{"formula": "Lu-doped wurtzite AlN with Lu on 8.33% of cation sites", "case": "(0001) film, in-plane biaxial strain +3%, a single quasi-random Al₄₄Lu₄N₄₈ configuration", "xc": "DFT-PBEsol", "remark": "the same calculation in r2SCAN+rVV10 missed its lab check", "ordinary component of the high-frequency dielectric tensor, E ⊥ c": 4.88, "ion-clamped dielectric constant parallel to c": 5.10}
{"formula": "Yb-doped wurtzite AlN with Yb on 4.17% of cation sites", "case": "σ = 0, single SQS configuration, Al₄₆Yb₂N₄₈", "xc": "r²SCAN+rVV10", "remark": "this method missed its lab check", "ordinary component of the high-frequency dielectric tensor, E ⊥ c": 4.31, "ion-clamped dielectric constant parallel to c": 4.49}